DFT results

formula; space group; case; functional; remark; result
S7Ta2TeW2; P3m1, No. 156; P_S center (site 5 of 7), 1 out of 21; HSE06+D3(BJ); -; electronic density of states near the Fermi level (within about 0.4 eV) 0.275 states/eV per atom
BaCaGe2Zn2; P-3m1, No. 164; Ca_Ba^0 center, 24 atoms per supercell; LDA; -; electronic density of states near the Fermi level (within about 0.4 eV) 0.258 states/eV per atom
InPd5Sb; P4/mmm, No. 123; Zn_Pd center (12-fold site), 1 out of 20; r2SCAN; -; electronic density of states near the Fermi level (within about 0.4 eV) 0.316 states/eV per atom
GaIr6Ru; P4/mmm, No. 123; Ge_Ga center, 1 out of 4; r²SCAN+SOC; -; electronic density of states near the Fermi level (within about 0.4 eV) 0.675 states/eV per atom
inverse Heusler Fe2GaNi; -; V_Ni^0 center, 32 atoms per supercell; r2SCAN; -; "electronic density of states near the Fermi level (within about 0.4 eV) 0.588 states/eV per atom; spin polarization ratio near the Fermi energy -37.40 %; largest on-site spin moment 2.887 μ_B"
AuMg2Rh; P4/mmm, No. 123; Mg_Rh^0 center, 32 atoms per supercell; optB88-vdW; -; electronic density of states near the Fermi level (within about 0.4 eV) 0.309 states/eV per atom
AuBe12; I4/mmm, No. 139; -; PBEsol; -; electronic density of states near the Fermi level (within about 0.4 eV) 0.234 states/eV per atom
D024 Pd3Ti; -; Mg_Ti center (site 2 of 2), 1 out of 12; r2SCAN; -; electronic density of states near the Fermi level (within about 0.4 eV) 0.243 states/eV per atom
Co5Ni5Y2; Pmmm, No. 47; -; HSE06; doubtful: the cells may be in different spin or electronic states, so their differences needn't come from the stated change; "electronic density of states near the Fermi level (within about 0.4 eV) 0.297 states/eV per atom; spin polarization ratio near the Fermi energy 8.09 %; largest on-site spin moment 2.200 μ_B"
Ir3Si; I4/mcm; Cd substituting for Ir (12-fold site), 16.7% Cd; r²SCAN+D3(BJ); -; electronic density of states near the Fermi level (within about 0.4 eV) 0.461 states/eV per atom
CCr2N3W2; P-6m2, No. 187; V_C^0 center, 32 atoms per supercell; r2SCAN; -; electronic density of states near the Fermi level (within about 0.4 eV) 0.508 states/eV per atom
BLaNiRh2; P2/m, No. 10; -; HSE06; -; electronic density of states near the Fermi level (within about 0.4 eV) 0.147 states/eV per atom
SrGaSi; P-6m2; Al substituting for Ga, 1 in 8; MS-B86bl; -; electronic density of states near the Fermi level (within about 0.4 eV) 0.354 states/eV per atom
C4HfNb3; Cmmm, No. 65; -; r²SCAN+D3(BJ); -; electronic density of states near the Fermi level (within about 0.4 eV) 0.319 states/eV per atom
PtRhY; Imma, No. 74; -; BEEF-vdW; -; electronic density of states near the Fermi level (within about 0.4 eV) 0.752 states/eV per atom
Mg3Pd4Sb; R-3m, No. 166; -; r²SCAN-L; -; electronic density of states near the Fermi level (within about 0.4 eV) 0.307 states/eV per atom